Simulation summary

According to DFT-PBEsol, a (001)-oriented MgCuP surface [P4/nmm, #129] (6.1 Å thick) has a specific surface energy of 0.84 J m-2.
At the DFT-r2SCAN level, a (101)-oriented Ta5Fe surface [P4/mmm, #123] (6.0 Å thick) shows a ⟨dNN⟩ of 2.658 angstrom, a z_max − z_min of the slab's atomic positions of 5.075 angstrom and a minimum nearest-neighbour distance of 2.526 angstrom.
At the MACE-MPA-0+D3(BJ) (machine-learned potential) level, a (010)-oriented Na2ZrSe3 surface [C2/m, #12] (12.0 Å thick) shows a specific surface energy of 0.87 J m-2.
According to DFT-r2SCAN, the (100) surface of Y2Co2Zn [Immm] (6.1 Å film) has a ⟨dNN⟩ of 2.489 angstrom, a z_max − z_min of the slab's atomic positions of 4.210 angstrom and a minimum nearest-neighbour distance of 2.137 angstrom.
At the r²SCAN+D3(BJ)-ATM level, a (10-11)-oriented Pt4Ag surface [R-3m, #166] (4.8 Å thick) (remark: doubtful: it includes the strain energy of another functional's geometry) shows a specific surface energy of 1.99 J m-2.
According to SOGGA11, Cu2Ti3CrS8 [R-3m] (remark: not the ground state) has a DOS within ~0.4 eV of EF of 0.433 states/eV per atom and a largest atomic spin magnetic moment of 2.617 μ_B.
According to DFT-r2SCAN, W_Co^0 in monoclinic double perovskite Sr2CoWO6 (calculated in a cell of 40 atoms) (remark: doubtful: the cell isn't fully relaxed) has a DOS within ~0.4 eV of EF of 0.155 states/eV per atom, a degree of spin polarisation around EF of -13.37 %, a total spin moment per cell of 10.7 μ_B and a largest atomic spin magnetic moment of 2.565 μ_B.
According to PBE0, Mn_B (6-fold site) in α-B [R-3m, #166] (1 out of 48) has a calculated largest gap near EF of 2.099 eV and a calculated HOMO-LUMO energy gap ΔEHL of 2.099 eV. When undoped B (phase not stated) is measured, the band gap is 1.55 eV (298 K).
At the DFT-r2SCAN level, Zr_Ta (site 1 of 2) in Ta4SnC2As [P-6m2, #187] (1 out of 16) shows a substitution energy E_sub of -1.03 eV.
According to r²SCAN+SOC, CaLa5 [P4/mmm, #123] has a DOS within ~0.4 eV of EF of 1.468 states/eV per atom.
According to DFT-HSE06, a (11-20)-oriented BaMnWO6 surface [P312, #149] (7.6 Å thick) has an electron affinity of 4.42 eV.
At the DFT-PBEsol level, a (10-11)-oriented HfCo2P2 surface [P-3m1, #164] (13.9 Å thick) shows a DOS within ~0.2 eV of EF of 0.881 states/eV per atom.
At the DFT-r2SCAN level, the (11-20) surface of HfTi2SiC4 [P3m1] (6.7 Å film) shows a specific surface energy of 1.94 J m-2.
At the MEAM (force field) level, Co4Cu3 [R-3m, #166] shows a bulk modulus K of 184 GPa.
At the r²SCAN+SOC level, PtCu2 [I41/amd, #141] shows a cell volume per atom of 12.8 Å^3/atom.
At the DFT-HSE06 level, CsTaP2O8 [C2/m] shows a calculated largest gap near EF of 5.055 eV and a calculated HOMO-LUMO energy gap ΔEHL of 5.055 eV.
At the DFT-r2SCAN level, a (10-10)-oriented Zr2CoGa3 surface [P63/mmc, #194] (9.0 Å thick) shows a specific surface energy of 1.59 J m-2.
According to DFT-r2SCAN, a neutral Si vacancy (4-fold site) in a sheet of Si2Te3 (30-atom cell) has a separation of the outermost nuclei along the surface normal of 3.627 angstrom, a mean outward relaxation of the nearest neighbours around the defect of -0.453 angstrom and a largest displacement magnitude among host-lattice atoms of 1.104 angstrom.
At the DFT-PBEsol level, P substituting for Te (4-fold site) in Zr4BTe4 [C2/m] (1 in 12) shows a substitution energy E_sub of 0.58 eV.
According to DFT-HSE06, Cd substituting for Bi in PdSn6Bi2 [P31m] (1 in 6) has a DOS within ~0.4 eV of EF of 0.373 states/eV per atom.
At the DFT-PBEsol level, MgCr5Te6Se2 [R3m] shows a cell volume per atom of 24.6 Å^3/atom.
According to HISS, the (010) surface of Cd2Hg3S3Se2 [Imm2] (8.5 Å film) (remark: doubtful: it includes the strain energy of another functional's geometry) has a specific surface energy of 0.27 J m-2.
According to DFT-PBEsol, Mg3HgSe4 [P-43m] has a bulk modulus K of 48 GPa.
At the rVV10 level, P_Se (site 4 of 7) in NbW3Se7Te [P3m1, #156] (1 out of 21) shows a DOS within ~0.4 eV of EF of 0.304 states/eV per atom.